Calculated properties

PtMnMgO<sub>6</sub> in P-31c, #163 | DFT-r2SCAN | G 106 GPa | modulus of elasticity 271 GPa | Poisson's ratio σ 0.28 | density 7.00 g/cc | incompressibility K 201 GPa | universal elastic anisotropy (A<sub>U</sub>) 0.45